Simulation summary

With PBE, we obtain for CaCdZn4O6 (Cm) an average distance from the Ca site to its 4 nearest neighbors of 2.196 Å. With PET-OMAD-S (machine-learned potential), we obtain for CdAl2Se2Te2 (Ama2) (C2 order with 50% unlike pairs) an enthalpy of formation of -0.5 eV atom⁻¹. Calculations on Heusler TaRu2Al (Fm-3m) with LDA yield a calculated electronic band gap of 0.0 eV. Calculations on HfNbN2 (P4/mmm) with PBE (remark: doubtful: it includes the strain energy of another functional's geometry) yield an enthalpy of formation of -1.3 eV atom⁻¹.